We ran r²SCAN+rVV10 on V3Ge(110) grown on Ni3Sn4(100) and found that its ideal work of separation (W_sep) is 4.15 J m⁻², its minimum interfacial distance is 2.47 Å and its work function of V3Ge minus that of Ni3Sn4 is -0.527 eV.
When the sodium(110)–tantalum nitride (10−11) (ε-TaN structure) interface is calculated with r²SCAN+rVV10, the separation work is 1.25 J m⁻², the interfacial work of adhesion (bounded above by 2γ of the metal) is 0.526 J m⁻², the equilibrium contact angle is 0 degrees and the interface spacing is 1.78 Å.
When AlInP2(100) [zincblende (110)] grown on beryllium selenide (100) is calculated with r²SCAN+rVV10, the ideal work of separation (W_sep) is 0.698 J m⁻², the minimum interfacial distance is 2.07 Å and the interface dipole Δ is -0.800 eV.
We ran r²SCAN+rVV10 on potassium peroxide (010) grown on magnesium oxide (100) and found that its ideal work of separation (W_sep) is 0.384 J m⁻², its minimum interfacial distance is 2.30 Å and its interface dipole Δ is -1.53 eV.
We ran r²SCAN+rVV10 on molybdenum disilicide (101) grown on hafnium(0001) and found that its ideal work of separation (W_sep) is 4.36 J m⁻², its minimum interfacial distance is 2.60 Å and its work function of MoSi2 minus that of Hf is 0.551 eV.
When Fm-3m Pt(110) on R-3c Ti2O3(01-12), fit 2 is calculated with r²SCAN+rVV10, the ideal work of separation (W_sep) is 2.81 J m⁻², the minimum interfacial distance is 2.17 Å and the work function of Pt minus that of Ti2O3 is 2.64 eV.
When boron phosphide (111)B grown on hexagonal molybdenum ditelluride (0001), lattice match 2 is calculated with r²SCAN+rVV10, the ideal work of separation (W_sep) is 0.592 J m⁻² and the minimum interfacial distance is 3.34 Å.
We ran r²SCAN+rVV10 on I4/mmm Sm2O2Te(103) on F-43m GaAs(110) and found that its ideal work of separation (W_sep) is 0.585 J m⁻², its minimum interfacial distance is 2.00 Å and its interface dipole Δ is -0.920 eV.